## zinc-blende aluminium antimonide, silver interstitial (Ag_i)
HSE results
distance from the Ag atom to its nearest neighbour, Al (charge +1): 2.74 Å

## monoclinic HfO2(001) hydroxylated to 7.6 bridging OH/nm², reaction O-H* + Zr(NMe2)4 → O-Zr(NMe2)3* + HNMe2 (first ligand exchange), calculated in a cell of 1.06 square nanometers
HSE06-D3(BJ)//r²SCAN+rVV10 results
remark: r2SCAN+rVV10 missed its lab check on barriers; no saddle was found; the barrier from the intact adsorbed state is unknown
overall barrier (largest rise from any state to a later one, desorption included): 0.49 eV

## interstitial F in the subsurface region of the Si/Ti-terminated C54 TiSi2(131) surface, axes a < b < c, the most weakly bound atom of an adsorbed layer of 5.4 F atoms/nm² (4 per cell), with the others left on the surface, most stable site up to 2.15 Å deep
rev-vdW-DF2 results
height of F above the clean surface's top atoms: -0.89 Å
distance from F to the nearest Si: 1.98 Å
distance from F to the nearest Ti: 2.08 Å
distance from F to the nearest other F of the layer: 3.72 Å
Bader charge of F: -0.89 e

## gas-phase dissociation YCp2(SH)⁺ → YCp(SH) + Cp⁺
ωB97M-V//ωB97X-D3(BJ) results
remark: not checked against measurements
dissociation energy at 0 K: 5.06 eV

## amorphous-phase InGaZnO4, Ga atom (bonded to 4 O; 3.59 Å from the defect) at an O vacancy (charge +2; the missing O was bonded to 1 In, 1 Ga and 2 Zn; nearest metals Zn at 2.2 Å, Zn at 2.4 Å, Ga at 2.5 Å, In at 2.6 Å and Ga at 3.5 Å)
LAK on r²SCAN geometries results
remark: such values missed their lab check; a learned potential made the glass
quadrupole coupling C_Q of ⁷¹Ga: 16.6 MHz

## bare bixbyite In2O3(111), ligand transfer O* + NbF5 → O-NbF4* + F*, which hands F to a top In atom (originally bonded to 5 O), 1.78 nm² cell
RPBE//r²SCAN+rVV10 results
remark: not checked against measurements; a higher saddle may lie on the way; includes a rearrangement of the surface
reverse barrier: 0.79 eV

## the aqueous cleavage of the Si-Si bond of Si(OH)2-Si on an edge of a ten-atom cage cut from silicon and capped with H, as on a (100) face (a cluster model of silicon) by F⁻ with NH4⁺, 3 further explicit waters, etchant at 1 mol/L, its parts already together, associative path
LC-ωPBE-D3(BJ)/SMD//B3LYP-D4 results
remark: this method missed its lab check; the change with temperature is unreliable
log10 of the Eyring rate per bond in s⁻¹ (80 °C, 1 mol/L of preassociated etchant): 3.6

## ordered Hf0.5Zr0.5O2 (space group No. 7), carbon–lanthanum complex (CO–LaHf), ordered alloy, lowest-energy configuration for each charge state
HSE results
remark: not checked against measurements
transition level above the valence band top at a hydrostatic volume change of -1.5% (+1/-1): 3.225 eV
transition level above the valence band top at a hydrostatic volume change of +1.5% (+1/-1): 3.232 eV
transition level above the valence band top at -2% biaxial strain in the (001) plane (+1/-1): 3.011 eV
transition level above the valence band top at +2% biaxial strain in the (001) plane (+1/-1): 3.454 eV
transition level above the valence band top at -1% strain under uniaxial stress along [100] (+1/-1): 3.142 eV
transition level above the valence band top at +1% strain under uniaxial stress along [100] (+1/-1): 3.308 eV

## alpha-quartz germanium(IV) oxide, aluminum–nitrogen complex (AlGe–NO), charge +1, spin 1/2, about C1 symmetry, nucleus: Ge with 4 O at 1.71 to 1.77 Å, 4.21 Å from the atom with the most spin
DD-PBE0 on HSE06 geometries results
remark: the sign means little, as η is near 1
quadrupole coupling eQVzz/h of ⁷³Ge: -23.6 MHz

## 3-atom Nb cluster on clean Ge(100), p(2×2) asymmetric-dimer reconstruction, lowest-energy structure found, unreacted with the surface
rev-vdW-DF2 results
remark: the same calculation in r2SCAN+rVV10 missed its lab check; may include a change of the surface itself; an atom lies within the surface; the flat form isn't level
binding energy per atom against isolated adatoms (positive if bound): 0.27 eV
energy per atom relative to the bulk metal: 0.95 eV

## *CH3CH2OH → *CH3CHOH + *H on CO*-precovered Ru(0001), 9.8 CO* nm⁻², 1.02 nm² of surface per periodic cell
optB88-vdW//rev-vdW-DF2 results
remark: the same calculation in rev-vdW-DF2 missed its lab check on clean surfaces' barriers; the barrier may be too high, as the path starts above the reactants' lowest state; it binds differently on the clean surface
energy of the transition state less that on the clean surface, both relative to the gas: 0.45 eV

## a shorted capacitor of polar (Pca21) Hf0.5Zr0.5O2 (001) between W(110) electrodes, 8 cation planes thick, ordered alloy, bcc W strained to fit the film, abrupt single-domain model, polarization counted from cubic fluorite, with Ru in place of the metal of the electrode's first plane at its top interface, polarized away from the top interface
TASK on r²SCAN+rVV10 geometries results
remark: not checked against measurements
shift of the top interface's electron barrier from the unmodified interface's: 0.40 eV

## a-InGaZnO (In:Ga:Zn = 2:1:2), In atom (bonded to 4 O; 3.59 Å from the defect) at interstitial H (charge -1; as H on metal; nearest metals In at 1.8 Å, Zn at 1.9 Å, Ga at 2.7 Å, Zn at 2.8 Å and In at 3.6 Å)
LAK on r²SCAN geometries results
remark: such values missed their lab check, which had only other elements; a learned potential made the glass; usually not the lowest form at this charge; includes a lasting rearrangement of the glass
quadrupole coupling C_Q of ¹¹⁵In: -296 MHz

## Si0.5Ge0.5(100)-2×1:H (one per dimer atom) + O (3.3 per nm²), recoil ejection of SiO2 from the surface, outward-normal kick to the whole SiO2 group incl. shared ligands, 1 Si-Ge, 1 Si-O and 2 O-Si bonds to the surface, Si 2.69 Å below the highest atom, 1.22 nm² cell, 0 K, one trajectory, 16.15 eV recoil, departing fragment = kicked atoms plus ligands that stayed on them, minus any that broke away
r²SCAN molecular dynamics results
rise of the departing fragment (at 83.02 fs): 3.51 Å
rise of the departing fragment (at 100.85 fs): 4.00 Å
rise of the departing fragment (at 123.35 fs): 4.52 Å
rise of the departing fragment (at 157.85 fs): 5.01 Å

## W on Ga's site with added H near the interface of amorphous SiO2 on β-Ga2O3(-201), 2.6 Å into β-Ga2O3 from interface 1
HISS results
remark: one site in one model; not checked against measurements
binding energy (positive if bound) relative to a free H atom (charge +3 before and after): 3.25 eV
binding energy (positive if bound) relative to a free H atom (charge +2 before and after): 2.29 eV
binding energy (positive if bound) relative to a free H atom (Fermi level at the VBM of β-Ga2O3): 4.96 eV
binding energy (positive if bound) relative to a free H atom (Fermi level at mid-gap of β-Ga2O3): 2.64 eV

## nitrided SiO2 film on a 4H-SiC(11-20) substrate, interstitial H (charge -1; 2.4 Å into the amorphous SiO2 from the interface; nearest its centre are H at 0.0 Å, Si at 1.4 Å and Si at 2.2 Å) in a stack
PBEsol on HSE06 geometries results
remark: atoms' shifts narrowly missed their lab check; one small model of the interface
initial-state Si 2p binding-energy shift caused by the defect (one atom 3.7 Å from the defect's centre): -0.37 eV
initial-state Si 2p binding-energy shift caused by the defect (one atom 3.8 Å from the defect's centre, the lower in value of 2 sorts there): -0.25 eV
initial-state Si 2p binding-energy shift caused by the defect (one atom 3.8 Å from the defect's centre, the higher in value of 2 sorts there): -0.14 eV